First-principles data

Zr₃GeO₈ [P4̄3m, cubic] was studied in LAK (remark: doubtful), where its directionally averaged hole effective mass (harmonic mean) equals 3.026 m_0.
A freestanding sheet of BiSbTe₃ was studied in HSE06@PBE, where its E_vac − E_CBM equals 4.2 eV.
GdGa [Cmcm] was studied in DFT-PBEsol, where its total magnetic moment per atom equals 3.7 μB/atom.
WMo₂N₃ [P6̄m2, hexagonal] was studied in DFT-PBEsol, where its crystal density equals 11.73 g/cm^3, its mean nearest-neighbour (NN) spacing equals 2.158 Å, its lattice constant a equals 2.829 Å, its lattice constant c equals 17.06 Å and its mean W-site bond distance (CN = 6) equals 2.168 Å.
Within PBE+D3(BJ), NbMo₃S₆Se₂ [P3m1, trigonal] is found to have an atomic volume of 18 Å^3/atom.
A freestanding sheet of WMoSe₄ was studied in DFT-HSE06 (remark: doubtful: the k-points may have missed a band edge, or a crossing of bands), where its ionization energy equals 5.4 eV.
Within PET-OMAD-S (machine-learned potential), Pb₂ZrTiO₆ [P4/mmm, tetragonal] is found to have an atomic volume of 13 Å^3/atom.
Within vdW-DF-C09, α-MgH₂ [P4₂/mnm, tetragonal] is found to have a directionally averaged hole effective mass (harmonic mean) of 0.962 m_0.